When gaseous MoCpH2 (name: (cyclopentadienyl)dihydridomolybdenum) is calculated with ωB97M-V without VV10//ωB97X-D3(BJ) (remark: not checked against measurements), the mean static electronic polarizability is 14.4 Å³.
We ran DD-PBE0 on a molecule of N2 occupying an interstice in an amorphous oxide of Ga and Zn in the atomic ratio 1:5 (void-adjacent site, q = 0 geometry: N2 molecule, no metal bond on one N, d(N–Zn) = 2.45 Å for the other, E_F = E_CBM, referenced to gas-phase N2) (remark: a learned potential made the glass; not checked against measurements; without dispersion; one site in one model) and found that its formation energy (charge 0) is 0.54 eV.
When the reaction Si-O + NH3 → Si-NH2 + H-O of one molecule with one Si-O bond in amorphous SiO2 (OH/Si = 1/6, modeled as Si36O75H6) (a single 1.62 Å bond, picked for its low product energy, between the attacked Si (bound to 4 O) and the leaving O (bound to 2 Si, bond angle 152°)) is calculated with r2SCAN+rVV10 (remark: the glass is a bond-switching model; rough, as the saddle's unstable mode wasn't resolved), the zero-point correction to the transition-state energy (relative to the free gas and the empty glass) is 0.12 eV.
When a C atom (in a molecule with no bond to the surface; bonded to 2 H, C and Si) of intact adsorbed (3-aminopropyl)triethoxysilane on amorphous SiO2 with 4.1 OH per nm² (coverage 0.69 per nm²) is calculated with r2SCAN on r2SCAN+rVV10 geometries (remark: one small patch, and a learned potential made the glass; the surface is metastable, as it has a lower form), the Bader charge of C (ground state) is -0.72 e, the Bader charge of C (with the core hole, counting its charge) is -1.39 e and the adsorbate's gain of Bader electrons with the core hole (which overstates the charge transfer) is 0.06.
When an O atom (bonded to 2 Ga and 1 Zn; 3.39 Å from the defect) at an O vacancy (charge +2; the missing O was bonded to 3 Ga; nearest metals Ga at 2.5 Å, Ga at 2.7 Å, Ga at 3.3 Å, Zn at 3.3 Å and Zn at 3.4 Å) in non-crystalline In–Ga–Zn oxide with [In]:[Ga]:[Zn] = 1:2:1 is calculated with r2SCAN (remark: not checked against measurements; a learned potential made the glass; includes a lasting rearrangement of the glass; without the cell's charged background, about 0.2 eV higher per unit of positive charge; with the core hole its sign may differ), the initial-state O 1s binding-energy shift (relative to its element's mean in the defect-free film) is 0.55 eV and the initial-state O 1s binding-energy shift (relative to the same atom without the defect) is 0.06 eV.
When Al(N(CH3)2)Cl2* decomposition to Al(N(CH3)2)Cl* + Cl* over the Al/Rh-terminated (110) surface of RhAl is calculated with r2SCAN+rVV10//rev-vdW-DF2 (remark: this method puts whole depositions too far uphill), the reaction energy (each species adsorbed separately) is -0.16 eV.
We ran RPBE//rev-vdW-DF2 on the (201) surface of PdAl in P213 (outer planes as cut: Pd/Pd/Pd/Pd at depths of 0.0/0.2/0.6/0.8 Å) (remark: not checked against measurements) and found that its work function is 4.13 eV.
We ran r2SCAN+rVV10 on Si(nPr)(OMe)3 adsorbed on amorphous Si2N2O with 1.7 NH2, 3.4 OH and 3.4 NH per nm² (coverage 0.85 per nm², intact) (remark: one small patch, and a learned potential made the glass; the surface is metastable, as it has a lower form) and found that its shortest hydrogen bond (O-H···O, from the surface's H to the acceptor) is 1.75 Å, its largest change in Si-O bond length on adsorption is 0.019 Å and its largest change in C-O bond length on adsorption is 0.019 Å.
We ran HSE06 (partly with r2SCAN force constants) + T-matrix and Boltzmann transport on Al on B's site in zinc-blende BP in F-43m (neutral, 1e20 defects/cm³) (remark: the same calculation in r2SCAN missed its lab check) and found that its mean phonon-defect scattering rate from the mass change alone (1.5 THz) is 0.0093 ns⁻¹, its mean phonon-defect scattering rate from the mass change alone (2 THz) is 0.031 ns⁻¹, its mean phonon-defect scattering rate from the mass change alone (3 THz) is 0.17 ns⁻¹, its mean phonon-defect scattering rate from the mass change alone (4 THz) is 0.66 ns⁻¹, its mean phonon-defect scattering rate from the mass change alone (6 THz) is 7.1 ns⁻¹ and its mean phonon-defect scattering rate from the mass change alone (8 THz) is 24 ns⁻¹.
We ran LDA on wz-GaN:Sc (25 at.% of cations) with Sc in unbroken [0001] columns (unstressed, Ga36Sc12N48 simulation cell, polarization switching of 48 f.u. along the lowest unconstrained path identified) (remark: not checked against measurements) and found that its switching barrier is 97.9 meV per formula unit.
When a Si atom (bonded to 4 O at 1.59 to 1.64 Å; bonded to the added O; 0.5 Å into the amorphous SiO2 from the interface) at interstitial O (charge -2; 0.6 Å into the amorphous SiO2 from the interface) in a stack of orthorhombic HfO2(100) film on an amorphous SiO2 substrate is calculated with HSE06 ΔSCF (remark: atoms' shifts narrowly missed their lab check; one small model of the interface; the frozen core made Si's shifts 12% too large in test molecules), the core-level Si 2p binding-energy shift (relative to the mean line inside the amorphous SiO2 without the defect) is -1.78 eV.
We ran rev-vdW-DF2 on breakdown of CCHCCHCO already adsorbed on cobalt (0001) into CHCCHC* and CO* and found that its C-C distance in the transition state (breaking bond) is 1.71 Å, its magnitude of the transition state's imaginary frequency (rigid slab) is 301 cm-1, its net Bader charge on the adsorbate in the transition state is -1.21 e and its zero-point correction to the forward barrier is -0.06 eV.
We ran PBE0-D3(BJ)//ωB97X-D3(BJ) on the gas-phase dissociative ionization e⁻ + PO2Br → PO2⁺ + Br + 2 e⁻ (remark: not checked against measurements) and found that its thermochemical threshold energy at 0 K is 13.78 eV.
When the N self-interstitial adjacent to a H interstitial defect in aluminum nitride (charge -1, spin 1/2, about Cs symmetry, nucleus: Al with 4 N at 1.78 to 1.89 Å, 3.33 Å from the atom with the most spin) is calculated with HSE06 (remark: this charge is never the stable one), the quadrupole coupling eQVzz/h of ²⁷Al is 7.86 MHz, the field-gradient asymmetry η is 0.78, the net spin on the atom (in its Voronoi cell) is 0.004 electrons, the net p spin on the atom (in its PAW sphere) is 0.002 electrons and the net d spin on the atom (in its PAW sphere) is 0.002 electrons.
We ran PBEsol on antipolar orthorhombic (Pbca) ZrO2 with Ca on 3.12% of the cation sites and compensating vacancies on 1.56% of the O sites (clamped to the polar phase's (111) plane at -2% biaxial strain, in its own lowest orientation, one quasi-random Zr31CaO63 cell) (remark: not checked against measurements) and found that its shortest edge of the pseudocubic cell is 5.000 Å, its middle edge of the pseudocubic cell is 5.061 Å and its longest edge of the pseudocubic cell is 5.216 Å.
When Σ3 (55-7)/(-1-13)[1-10] ATGB in fcc Rh is calculated with RPBE (remark: not checked against measurements), the work of separation is 3.08 J/m².
When monolayer Ga2S3 in the α-In2Se3 structure (in a form that is polar, but stacked as AbBaC, on its own relaxed lattice) is calculated with r2SCAN+rVV10 (remark: not checked against measurements), the energy relative to the polar form is 5.47 meV per 5-atom cell.
When the divacancy in silicon (charge -1, spin 1/2, about Cs symmetry, nucleus: Si with 4 Si at 2.35 to 2.37 Å, 8.86 Å from the atom with the most spin, mean of 2 alike) is calculated with PBEsol on HSE06 geometries (remark: the ground state is unsure; may not be the lowest state of this charge; another electronic state than HSE06's; may be spin-contaminated; not the lowest state that a search found; the isotropic part lacks core polarization), the isotropic ²⁹Si hyperfine coupling a is 0.97 MHz and the axial ²⁹Si hyperfine coupling b (A∥ = a + 2b) is 0.13 MHz.
We ran r2SCAN+rVV10 on COS on the hydroxylated (0001) face of alpha-phase Al2O3 bearing 15.3 bridging OH nm⁻² (adsorbed as the whole molecule, 0.73 per square nanometre) (remark: not checked against measurements) and found that its adsorption energy (negative if bound) is -0.34 eV.
When the aqueous equilibrium [In(H2O)6]³⁺ + C10H12N2O8⁴⁻ ⇌ [In(C10H12N2O8)(H2O)2]⁻ + 4 H2O (ligand, in any protonation state: ethylenediaminetetraacetate) is calculated with ωB97M-V/SMD//B3LYP-D4 with 12 explicit outer waters (remark: this method missed its lab check; the method's mean absolute error on like measurements is 1.8 log units), the log10 of the binding constant at 25 °C is 40.3 and the standard Gibbs energy of reaction at 25 °C is -229.8 kJ/mol.
We ran DD-r2SCAN on Mo on Ga's site in β-Ga2O3 in C2/m (in its lowest form at each charge) (remark: the supercell may bias an open shell's anisotropy; not checked against measurements) and found that its lowest principal value of the elastic dipole (positive if it expands the crystal) (charge +2, Fermi level at the valence band top) is 2.5 eV, its middle principal value of the elastic dipole (positive if it expands the crystal) (charge +2, Fermi level at the valence band top) is 7.2 eV and its highest principal value of the elastic dipole (positive if it expands the crystal) (charge +2, Fermi level at the valence band top) is 8.0 eV.
When the reaction Si-O + H2 → Si-H + H-O of one molecule with one Si-O bond in phosphosilicate glass (P/Si molar ratio 0.125, simulated as Si32P4O74) (one bond chosen as representative, 1.62 Å long, coordination 4 O at the attacked Si and 2 Si at the leaving O, angle at that O 137°) is calculated with rev-vdW-DF2 on r2SCAN+rVV10 geometries (remark: the same calculation in r2SCAN+rVV10 missed its lab check on reaction energies; the glass is a bond-switching model), the reaction energy (from the free gas and the empty glass, negative if favourable) is 0.94 eV.
When the dissociation of SiClOC(CH3)(CHC(CH3)(O))* into acac* and SiCl* on Si-terminated NiSi2(111) (acac: acetylacetonate) is calculated with rev-vdW-DF2, the O-Si distance in the transition state (breaking bond) is 2.26 Å, the magnitude of the transition state's imaginary frequency (rigid slab) is 143 cm-1, the net Bader charge on the adsorbate in the transition state is -1.15 e and the zero-point correction to the forward barrier is -0.07 eV.
We ran rev-vdW-DF2 on Al(Me-amd)(CH3)2 adsorbed on Al-terminated θ-CuAl2(001) (Me-amd: N,N'-dimethylacetamidinate) (remark: this method missed its lab check; some starts fell apart, so it may be short-lived) and found that its adsorption energy (negative if bound) is -1.77 eV and its formation energy (against Al(s), CH4(g), NH3(g) and H2(g)) is 2.82 eV.
We ran r2SCAN+SOC + Boltzmann transport with a constant relaxation time on SnRhY in No. 189 (crystal structure from r2SCAN) (remark: the same calculation in r2SCAN missed its lab check on Hall coefficients for a constant mean free path; a component's sign depends on the scattering that is assumed; so anisotropic that a polycrystal's value can lie far from the mean) and found that its ordinary weak-field Hall coefficient at 295 K (negative if electron-like) (field along a) is 1.90 ×10⁻¹⁰ m³/C, its ordinary weak-field Hall coefficient at 295 K (negative if electron-like) (field along c) is 13.6 ×10⁻¹⁰ m³/C and its ordinary weak-field Hall coefficient at 295 K (negative if electron-like) (averaged over directions) is 5.79 ×10⁻¹⁰ m³/C.
We ran r2SCAN on cleavage on the (100) plane of nickel monoaluminide in No. 221 (cleavage between adjacent Ni and Al planes spaced 1.43 Å apart) and found that its density of broken bonds is 73.3 per nm² and its longitudinal elastic stiffness along the plane's normal is 234 GPa.
When Mg/O co-doped GaN (8.33% Mg on metal sites, 8.33% O on anion sites) constrained to the flat-layered hexagonal geometry (stress-free, Ga44Mg4N44O4 SQS supercell, one configuration) is calculated with r2SCAN (remark: not checked against measurements), the energy relative to the wurtzite phase is 419.5 meV per formula unit.
When an isolated neutral In–W atom pair (lowest state found, referenced to the free atoms) is calculated with scalar-relativistic MP2 (remark: not checked against measurements; lacks spin-orbit coupling, which matters here), the interaction energy (2 Å apart) is 3.251 eV, the interaction energy (2.2 Å apart) is 0.508 eV, the interaction energy (2.4 Å apart) is -1.395 eV and the interaction energy (2.6 Å apart) is -1.891 eV.
When an O atom (bonded to C, and to 2 Mo of the surface) of intact adsorbed benzaldehyde on Mo(110), with half a layer of O in threefold hollows (2×1) (coverage 0.89 per nm²) is calculated with r2SCAN+rVV10, the bond length O-C is 1.41 Å, the shortest bond length O-Mo (to the surface) is 2.10 Å, the longest bond length O-Mo (to the surface) is 2.18 Å and the height above the adsorbate-free surface's top heavy atom is 0.6 Å.
When t-phase (P42/nmc) Hf0.5Zr0.5O2 with La and Sc dopants on 3.12% and 3.12% of the cation sites and compensating vacancies on 1.56% of the O sublattice (stress-free, Hf15Zr15LaScO63 SQS supercell, one configuration) is calculated with r2SCAN (remark: the same calculation in r2SCAN+rVV10 missed its lab check; the tetragonal cell is distorted, and is tetragonal only on average), the mean static permittivity (at fixed strain) is 35.7, the lowest principal static permittivity (at fixed strain) is 20.1, the middle principal static permittivity (at fixed strain) is 39.0 and the highest principal static permittivity (at fixed strain) is 47.9.
We ran rev-vdW-DF2 on the overall reaction Mo(PF3)6 (g) + 2SiHCl3 (g) + 2H2 (g) → MoSi2 (s) + 6PF3 (g) + 6HCl (g) (remark: this method missed its lab check, putting depositions too far uphill) and found that its electronic reaction energy is 6.08 eV, its reaction free energy with each gas at 1 bar (200 °C) is 0.40 eV, its reaction free energy with each gas at 1 bar (300 °C) is -0.69 eV and its reaction free energy with each gas at 1 bar (400 °C) is -1.76 eV.
We ran PBE0-D3(BJ)/SMD//B3LYP-D4 on the splitting of the Si–Si bond of the SiGe model cluster SiH(GeH3)(SiH3)-SiH3 with water as both reactant and solvent (direct mechanism in pure water, no adduct, 3 extra explicit H2O) (remark: this method missed its lab check) and found that its Gibbs energy barrier at 25 °C (largest rise from the reactants or any minimum reached first) is 141.7 kJ/mol and its log10 of the Eyring rate per bond in s⁻¹ (25 °C, in pure water) is -12.0.